Formula & Symmetry & Case & Functional & Electron affinity [eV] \\
\hline
trigonal AlGeO$_3$ (11$\bar{2}$0) surface & P$\bar{3}$1m & 4.8 Å film & r²SCAN & 5.13 \\
trigonal ordered Mg$_{0.25}$Cd$_{0.5}$Hg$_{0.25}$Te (11$\bar{2}$0) surface & P3m1 & 9.2 Å film & HSE06 & 3.66 \\
tetragonal ordered Cd$_{0.6}$Zn$_{0.4}$Te (100) surface & I$\bar{4}$m2 & 4.5 Å film & PBEsol & 3.28 \\
monoclinic CdC$_4$N$_2$H$_4$Cl$_2$ (100) surface & C2/m & 5.8 Å film & HSE06 & 3.57 \\